formula & symmetry & case & method & remark & result & experimental value \\
\hline
TaW2 & - & thin (10-10)-oriented layer, about 8 Å thick ({211} on the underlying cubic axes), with Re for the outermost W & PBE & - & density of states within about 0.2 eV of the Fermi level 0.871 states/eV per atom & - \\
PtSeTe & P3m1 & sheet, 4 layers & r²SCAN+D3(BJ)-ATM & - & density of states within about 0.2 eV of the Fermi level 0.238 states/eV per atom & - \\
WMo(001) slab & Imma & 8.9 Å film & r2SCAN & - & density of states within about 0.2 eV of the Fermi level 0.781 states/eV per atom & - \\
CoNiAl2 & P21 & (001) surface, 18.3 Å film & vdW-DF2 & - & density of states within about 0.2 eV of the Fermi level 0.693 states/eV per atom & - \\
Cu2Al5 & P-1 & - & LDA & - & density of states within about 0.2 eV of the Fermi level 0.323 states/eV per atom & - \\
Ba2SrSi6(010) slab & C2/m & 4.0 Å film & PBEsol & doubtful & density of states within about 0.2 eV of the Fermi level 0.532 states/eV per atom & - \\
ruthenarsenite (RuAs) & - & (001) facet, 9.5 Å film & PBEsol & - & density of states within about 0.2 eV of the Fermi level 0.671 states/eV per atom & - \\
AgAl & R-3m & - & PBE & - & density of states within about 0.2 eV of the Fermi level 0.293 states/eV per atom & - \\
In & - & thin (001)-oriented layer, about 7 Å thick, with Ni for the outermost In & PBE & - & density of states within about 0.2 eV of the Fermi level 1.023 states/eV per atom; spin polarisation near the Fermi level -21.92 %; largest spin moment on one atom 0.249 μB & - \\
B2 IrAl(110) slab & Pm-3m & 10.5 Å film & WC & - & density of states within about 0.2 eV of the Fermi level 0.349 states/eV per atom & - \\
HfZrSi2 & - & (100) film, about 11 Å thick (on the ordered crystal's own axes), with Sc for the outermost Zr & PBE & - & density of states within about 0.2 eV of the Fermi level 0.462 states/eV per atom & - \\
SnAl2 & P6_222 & - & PBE+D3(BJ) & - & density of states within about 0.2 eV of the Fermi level 0.463 states/eV per atom & - \\
MnZnSe2 & P-3m1 & - & LDA & - & density of states within about 0.2 eV of the Fermi level 0.244 states/eV per atom; mean Fermi velocity 3.140 10⁵ m/s; spin polarisation near the Fermi level 4.72 %; largest spin moment on one atom 4.527 μB & - \\
MnRuP2 & Pmn2_1 & - & PBE & - & density of states within about 0.2 eV of the Fermi level 0.578 states/eV per atom & - \\
NaPb & P4/mmm & (110) surface, 9.5 Å film & PBE+SOC & - & density of states within about 0.2 eV of the Fermi level 0.496 states/eV per atom & - \\
RuO2 & P4_2/mnm & - & WC & - & density of states within about 0.2 eV of the Fermi level 0.558 states/eV per atom & - \\
CoAg(11-20) slab & P-6m2 & 5.3 Å film & WC & - & density of states within about 0.2 eV of the Fermi level 1.063 states/eV per atom; spin polarisation near the Fermi level -64.97 %; largest spin moment on one atom 1.822 μB & - \\
Ag(001) slab & - & 12.4 Å film & LDA & - & density of states within about 0.2 eV of the Fermi level 0.287 states/eV per atom & - \\
Co2Pd & P-3m1 & (11-20) surface, 5.1 Å film & PBEsol & - & density of states within about 0.2 eV of the Fermi level 1.013 states/eV per atom; spin polarisation near the Fermi level -73.13 %; largest spin moment on one atom 1.890 μB & - \\
RuIr & P4/mmm & - & PBE & - & density of states within about 0.2 eV of the Fermi level 0.940 states/eV per atom; mean Fermi velocity 6.647 10⁵ m/s & - \\
delta′-NbN(11-20) slab & - & 4.5 Å film & PBE & - & density of states within about 0.2 eV of the Fermi level 0.750 states/eV per atom & - \\
NbW2Mo3(010) slab & Cmm2 & 6.8 Å film & r2SCAN & - & density of states within about 0.2 eV of the Fermi level 0.828 states/eV per atom & - \\
NbMoS4 & Cm & - & optB88-vdW & - & density of states within about 0.2 eV of the Fermi level 0.494 states/eV per atom & - \\
W2MoSi6 & C2/m & - & PBE & - & density of states within about 0.2 eV of the Fermi level 0.089 states/eV per atom & - \\
W2Mo(110) slab & Cmme & 6.4 Å film & PBE & - & density of states within about 0.2 eV of the Fermi level 0.988 states/eV per atom & - \\
corundum-type Ti2O3(10-11) slab & R-3c & 6.3 Å film & BLYP & - & density of states within about 0.2 eV of the Fermi level 0.400 states/eV per atom & - \\
Fe2P-type Pt2Ge & P-62m & - & PW91 & - & density of states within about 0.2 eV of the Fermi level 0.241 states/eV per atom & - \\
TaW2Mo & Cmm2 & - & LDA & - & density of states within about 0.2 eV of the Fermi level 0.391 states/eV per atom; mean Fermi velocity 7.410 10⁵ m/s & - \\
NiFe & R-3m & - & PBE & - & density of states within about 0.2 eV of the Fermi level 0.900 states/eV per atom; mean Fermi velocity 3.486 10⁵ m/s; spin polarisation near the Fermi level -62.73 %; largest spin moment on one atom 2.618 μB & Fe0.5Ni0.5 (alloy, Fm-3m): ordered moment = 2.6 μB (for Fe, neutron diffraction and magnetometry) \\
hcp Y & P63/mmc & (0001) surface, 11.1 Å film & PBEsol & - & density of states within about 0.2 eV of the Fermi level 2.443 states/eV per atom & - \\
VOCl & Pmmn & sheet, 1 layer & RPBE & - & density of states within about 0.2 eV of the Fermi level 0.766 states/eV per atom; spin polarisation near the Fermi level 100 %; largest spin moment on one atom 1.511 μB & - \\
Fe3Sn & Fm-3m & - & PBEsol & - & density of states within about 0.2 eV of the Fermi level 0.845 states/eV per atom; mean Fermi velocity 3.367 10⁵ m/s; spin polarisation near the Fermi level -33.82 %; shear modulus (Hill average) 50.09 GPa; Young's modulus (Hill average) 137.0 GPa; elastic constant C11 188.5 GPa & - \\